First-principles data

Crystal & System & Theory & Remark & Thermodynamic transition level ε(-1/-2) relative to the valence band maximum of amorphous Si3N4 [eV] & E_CBM(a-Si3N4) − ε(-1/-2) [eV] & Thermodynamic transition level ε(-1/-2) relative to the valence band maximum of amorphous SiO2 [eV] & E_CBM(a-SiO2) − ε(-1/-2) [eV] \\
\hline
regular Si atom (as a self-trapping site) near the interface of SiO2 on Si3N4 & a-Si3N4 side, 2.4 Å from interface 1, site with 4 N nearest neighbors & DFT-HSE06 & one site in one model; the glass itself may hold the carrier; this method missed its lab check & 4.19 & 0.25 & 6.61 & 0.86 \\